Calculated properties

According to DFT-HSE06, the (110) surface of Rb3CrH6 (Fm-3m) (6.2 Å film) has a maximum spin magnetic moment on a single atom of 2.403 Bohr magnetons.

At the DFT-PBEsol level, bismuth incorporated on the manganese sublattice in Yb₂MnSe₄ (ytterbium manganese selenide) (I4₁/amd, #141) (1 in 4) shows a maximum spin magnetic moment on a single atom of 3.840 Bohr magnetons.

At the DFT-r2SCAN level, a (11-20) film of Gd2O3 (about 7 Å thick, with La for the outermost Gd) shows a maximum spin magnetic moment on a single atom of 6.913 Bohr magnetons.

According to SOGGA, the (110) facet of NiTaO₄ (nickel tantalum oxide) (I4₁md, #109) (4.6 Å film) has a maximum spin magnetic moment on a single atom of 0.742 Bohr magnetons.